Computed values

Formula  Symmetry  Case  Functional  Remark  Result  lab value
barium iron tantalate  #123  biaxial ε_∥ = +0.8%, (001) plane  DFT-PBEsol  not the ground state  density of states within about 0.2 eV of the Fermi level 0.250 states/eV per atom; spin polarisation near the Fermi level -48.53 %; largest spin moment on one atom 3.356 μB; energy relative to the unstrained cell 1.566 meV/atom; mean in-plane stress, positive in tension 2.592 GPa  -
Ba₂C₂Br  #15  -  optB86b-vdW  -  density of states within about 0.2 eV of the Fermi level 0.415 states/eV per atom  -
Ta₂Cr₃C₂N₃  #156  biaxial ε_∥ = -2.25%, (0001) plane  DFT (LDA)  -  density of states within about 0.2 eV of the Fermi level 0.242 states/eV per atom  -
NbV₄Au₅  #123  -  DFT (LDA)  -  density of states within about 0.2 eV of the Fermi level 1.201 states/eV per atom  -
SrCu  #194  -  DFT-HSE06  -  density of states within about 0.2 eV of the Fermi level 0.465 states/eV per atom  -
RuCoCuAl  #99  shear strain of +6.75% between the [001] and [110] directions  DFT-r2SCAN  -  density of states within about 0.2 eV of the Fermi level 0.740 states/eV per atom; mean Fermi velocity 3.172 10⁵ m/s; spin polarisation near the Fermi level -63.75 %; largest spin moment on one atom 1.343 μB; energy relative to the unstrained cell 25.33 meV/atom; shear stress 9.786 GPa  -
Cu₅Sn  #65  -  GAM  -  density of states within about 0.2 eV of the Fermi level 0.279 states/eV per atom  -
NiAg₈  #139  shear strain of +2.25% between the [001] and [100] directions  WC  doubtful: the k-mesh, or the interpolation on it, may be too coarse  density of states within about 0.2 eV of the Fermi level 0.344 states/eV per atom  -
MnSnPb  #46  -  DFT-HSE06  -  density of states within about 0.2 eV of the Fermi level 0.464 states/eV per atom; spin polarisation near the Fermi level -20.18 %; largest spin moment on one atom 4.392 μB  -
rhombohedral LaFeO3  R-3c  -  optB88-vdW  -  density of states within about 0.2 eV of the Fermi level 0.691 states/eV per atom; spin polarisation near the Fermi level -58.33 %; largest spin moment on one atom 2.881 μB  LaFeO3 (Pnma): ordered moment = 4.6 μB (for Fe)
Fe₄Pt  #87  -  MS2  -  density of states within about 0.2 eV of the Fermi level 0.603 states/eV per atom; spin polarisation near the Fermi level -35.90 %; largest spin moment on one atom 2.705 μB  -
TiNb₂S₂Se₄  #156  -  rev-vdW-DF2  -  density of states within about 0.2 eV of the Fermi level 0.834 states/eV per atom  -